DFT results

Formula & Space group & Case & Theory & Result \\
\hline
Co5Pt6Cu & - & (010) film, about 11 Å thick ({110} on the underlying tetragonal axes), with Ir for the outermost Co & GGA-PBEsol & average nearest-neighbor distance 2.597 Å; thickness d from the bottommost to the topmost atom 9.643 Å; nearest-neighbor distance between a substituted site and the rest of the film 2.573 Å \\
Hf2PtV & P4/mmm, No. 123 & (110) face, 6.9 Å film & r²SCAN & average nearest-neighbor distance 2.794 Å; film thickness t from the outermost nuclear positions 4.698 Å; minimum interatomic distance 2.737 Å \\
Ta2Si & I4/mcm & (100) surface, 12.3 Å film & r²SCAN & average nearest-neighbor distance 2.591 Å; film thickness t from the outermost nuclear positions 10.56 Å; minimum interatomic distance 2.522 Å \\
Au2InSb & Pmmn, No. 59 & (100) face, 6.5 Å film & GGA-PBEsol & average nearest-neighbor distance 2.759 Å; film thickness t from the outermost nuclear positions 4.605 Å; minimum interatomic distance 2.718 Å \\
Hg3Se4Zn & I-42m, No. 121 & (100) face, 9.0 Å film & r²SCAN & average nearest-neighbor distance 2.468 Å; film thickness t from the outermost nuclear positions 9.512 Å; minimum interatomic distance 2.372 Å \\
Al2Cs2O7Sb2 & P-3m1, No. 164 & (10-10) face, 9.9 Å film & HSE06 & average nearest-neighbor distance 1.976 Å; film thickness t from the outermost nuclear positions 9.644 Å; minimum interatomic distance 1.686 Å \\
La2NiO6Zn & R-3, No. 148 & (11-20) face, 11.0 Å film & r²SCAN & average nearest-neighbor distance 1.980 Å; film thickness t from the outermost nuclear positions 10.25 Å; minimum interatomic distance 1.791 Å \\
MoPd2 & R-3m & (10-11) surface, 11.9 Å film & r²SCAN & average nearest-neighbor distance 2.663 Å; film thickness t from the outermost nuclear positions 10.56 Å; minimum interatomic distance 2.565 Å \\
AgBiSr2 & Fm-3m, No. 225 & (110) face, 5.6 Å film & r²SCAN & average nearest-neighbor distance 3.332 Å; film thickness t from the outermost nuclear positions 2.807 Å; minimum interatomic distance 3.293 Å \\
CrIr2Pd & R-3m, No. 166 & (11-20) face, 13.4 Å film & r²SCAN & average nearest-neighbor distance 2.514 Å; film thickness t from the outermost nuclear positions 12.36 Å; minimum interatomic distance 2.242 Å \\
Fe4Ti3V & P4/mmm, No. 123 & (110) face, 10.2 Å film & GGA-PBEsol & average nearest-neighbor distance 2.413 Å; film thickness t from the outermost nuclear positions 8.406 Å; minimum interatomic distance 2.252 Å \\
Al6NiRu3 & Amm2, No. 38 & (010) face, 8.6 Å film & r²SCAN & average nearest-neighbor distance 2.481 Å; film thickness t from the outermost nuclear positions 6.719 Å; minimum interatomic distance 2.361 Å \\